Q: What does PET-MAD-S 1.6 (machine-learned potential) give for a nanosheet of rhombohedral Sn2VSe6 in R-3 (number of layers: 1) (remark: doubtful: it includes the strain energy of another functional's geometry)?
A: The E_form is -0.5 eV atom⁻¹.

Q: What does HSE12s give for the (010) face of monoclinic GaCu2Ca2 in C2/c (11.1 Å thick film) (remark: doubtful: it includes the strain energy of another functional's geometry)?
A: The surface energy per unit area is 0.8 J/m^2.

Task: estimate the LDA result for the (11-20) face of rhombohedral Zn4KP3 in R-3m (4.0 Å thick film).
Answer: E_vac − E_CBM 2.7 eV

Task: estimate the rMS-RPBEl result for a neutral Mg vacancy in Mg2YPd4Sn in R-3m (32-atom cell, from the pure elements) (remark: doubtful: it includes the strain energy of another functional's geometry).
Answer: formation energy 1.8 eV